Calculated properties

compound	system	theory	result
reaction of ZrF4 with SiHCl3 to form Zr(SiCl3)F3 and HF in the gas phase	-	ωB97X-D3(BJ)	length of the first reactant's zirconium–fluorine bond undergoing reaction 1.90 angstrom; Mayer bond index for the Zr-F bond that reacts in the first reactant 0.92; Zr Hirshfeld charge (first reactant) 1.06 e; internuclear distance of the reacting H–Si bond in the second reactant 1.47 angstrom; BO_Mayer(H–Si) of the reacting bond in reactant 2 0.94
saddle point for the gas-phase ZrF4 + SiHCl3 → Zr(SiCl3)F3 + HF silylation reaction	singlet path, step 1 of 2	ωB97X-D3(BJ)	r_Zr–F (bond cleaved in the reaction) 2.25 angstrom; bond order (Mayer) of the Zr–F bond broken on going from reactants to products 0.33; r_H–Si (bond cleaved in the reaction) 1.87 angstrom; bond order (Mayer) of the H–Si bond broken on going from reactants to products 0.43; Zr–Si distance (bond formed in the reaction) 3.36 angstrom; zirconium-silicon bond order from Mayer analysis for the bond that the reaction forms 0.00
the reactant complex of the gas-phase abstraction ZrF4 + SiCl3 → ZrF3 + SiCl3F	doublet	ωB97X-D3(BJ)	r_Zr–F (bond cleaved in the reaction) 1.93 angstrom; bond order (Mayer) of the Zr–F bond broken on going from reactants to products 0.81; Si–F distance (bond formed in the reaction) 2.81 angstrom; silicon-fluorine bond order from Mayer analysis for the bond that the reaction forms 0.05